diffusion of the pair of substitutional Sb and a vacancy on Si sites along the (103)[010] symmetric tilt grain boundary in C11b WSi2 by GGA-PBEsol (remark: not checked against measurements) → segregation energy from the same defect in bulk WSi2 (negative if bound) -1.07 eV